Simulation summary

formula	symmetry	case	theory	result
HfZrO4	Cmmm	Bi on Hf's site	hybrid DFT (HSE06)	distance between Bi and its nearest neighbor O in the +1 charge state 2.07 Å; displacement of Bi from the lattice site in charge state +1 0.00 Å; distance between Bi and its nearest neighbor O in the -1 charge state 2.25 Å; displacement of Bi from the lattice site in charge state -1 0.01 Å
indium gallium zinc oxide	R3m	bismuth on the indium site	DFT (r2SCAN)	distance between Bi and its nearest neighbor O in the +2 charge state 2.13 Å; displacement of Bi from the lattice site in charge state +2 0.00 Å; distance between Bi and its nearest neighbor O in the +1 charge state 2.24 Å; displacement of Bi from the lattice site in charge state +1 0.03 Å; distance between Bi and its nearest neighbor O in the 0 charge state 2.34 Å; displacement of Bi from the lattice site in charge state 0 0.01 Å